First-principles data

Task: estimate the r2SCAN+rVV10 result for the removal of one surface atom as CoO(g) on initially bare Si-Co-Si-trilayer-terminated CoSi$_{2}$(111) after adsorption of 24.6 O per nm² (1.10 nm² cell) (remark: not checked against measurements; a rebuilt layer, which a real surface needn't reach; an upper bound; the slab may be too thin).
Answer: removal energy (at the easiest site found, with any ligands taken from the surface) 8.22 eV

Task: estimate the HISS result for an N-vacancy–2H complex near the interface of a Si$_{3}$N$_{4}$ overlayer on Si(001) (0.3 Å into the amorphous Si3N4 from interface 1) (remark: one site in one model; the carrier is trapped on other atoms nearby; the defect moves or rebonds away from this site; the passivant doesn't stay bonded at the defect; a nearby site is lower; a lower state of another sort isn't counted; includes a wider rearrangement of the stack; not checked against measurements).
Answer: binding energy (positive if bound) relative to 2 free H atoms (charge 0 before and after) 6.53 eV

Q: What does optB88-vdW//rev-vdW-DF2 give for AlCl3 adsorbed on Al-terminated RuAl(100) precovered with 1.9 dmbd per nm² (1.61 nm² cell, dmbd: 2,3-dimethylbutadiene) (remark: the same calculation in rev-vdW-DF2 missed its lab check on clean surfaces)?
A: The adsorption energy (negative if bound) is -2.58 eV.

Task: estimate the optB86b-vdW on r2SCAN geometries result for vacancy-mediated Na diffusion in nickel silicide Ni$_{3}$Si in Pm$\bar{3}$m (on Ni's site, paired with a vacancy of Ni, rich limits set by the pure elements or spontaneous vacancies, ignoring other compounds) (remark: the same calculation in r2SCAN missed its lab check; an upper bound; diffusion in real samples may be far faster).
Answer: activation energy of diffusion with equilibrium vacancies (Ni-rich) 2.28 eV and activation energy of diffusion with equilibrium vacancies (Si-rich) 1.67 eV

Task: estimate the HSE06 result for C-site O neighboring C-site N (OC–NC) in 4H-SiC in P6$_{3}$mc (on the hexagonal site of C and the quasi-cubic site of C, net spin 1 μB at charge 0 and 0 μB at charge -1, in a metastable form at charge 0) (remark: one charge is never the lowest (negative U); it has rearranged away from the named sites; one vibration describes it poorly; such barriers missed their lab check, and real ones can be far lower).
Answer: classical capture barrier from the configuration-coordinate curves (electron capture at charge 0) 0.20 eV

Q: What does BEEF-vdW on rev-vdW-DF2 geometries give for an ordered monolayer of the phosphonic acid C18H39O3P (R-PO(OH)2 → RPO3* + H2, R = octadecyl) on (110) face of bare tantalum (5.21 molecules per nm², 2 per cell) (remark: this kind of calculation missed its lab check; such changes were mostly too negative)?
A: The change in work function on coating is -2.84 eV.

Task: estimate the r2SCAN+rVV10 result for perovskite BaZrO3 with 1 Ta for Zr and 1 N for O in 8 formula units (lowest arrangement found, stress-free, space group P4) (remark: not checked against measurements; its symmetry isn't settled).
Answer: largest displacement of O from its ideal site 0.07 Å and largest displacement of N from its ideal site 0.08 Å

Task: estimate the r2SCAN+rVV10 result for a 5-atom Nb cluster on bare GaAs(110) (remark: this method missed its lab check; reactions weren't searched for, so a lower one may exist).
Answer: energy of a form that breaks surface bonds, relative to the lowest intact form -2.00 eV